DFT results

LDA run on orthorhombic In3Ga5P8 [Pmm2], neutral vacancy on the In sublattice (site 2 of 2), 32-atom cell, from the pure elements (remark: doubtful: it includes the strain energy of another functional's geometry) finished: formation energy = 3.93 eV
HSE06 run on Heusler UNi2Sn, neutral vacancy on the Sn sublattice, 32-atom cell, from the pure elements (remark: doubtful: it includes the strain energy of another functional's geometry) finished: formation energy = -3.20 eV
r2SCAN run on PbSe3 [Pnma], neutral Se vacancy (2-fold site), 32-atom cell, Pb-rich finished: formation energy = 0.28 eV
mBEEF run on Y3Sc5N8 [P2/m], neutral N vacancy (site 4 of 4), 32-atom cell, from the pure elements (remark: doubtful: it includes the strain energy of another functional's geometry) finished: formation energy = 3.85 eV